Simulation summary

1. V₃Si₂ (vanadium silicide) [P4/mbm, no. 127]: GGA-PBEsol ΔE_f -0.55 eV per atom
2. intermetallic BaNa₂Mg [Fm-3m, no. 225]: PET-OMat-S (machine-learned potential) K_0 14 GPa
3. LaYV₂O₈ (lanthanum yttrium vanadium oxide) [I-4, no. 82], biaxial ε_∥ = -2%, (100) plane: SevenNet-0 (machine-learned potential) energy difference ΔE with respect to the unstrained lattice 5.431 meV per atom, average in-plane stress (σ_xx + σ_yy)/2 (tensile > 0) -3.375 GPa
4. Hf2ZrVN4 [Pmmm], on the lattice of Hf2ZrTiN4: TM electronic density of states near the Fermi level (within about 0.2 eV) 0.385 states/eV per atom, spin polarization near the Fermi level 13.63 %, maximum spin magnetic moment on a single atom 1.610 μ_B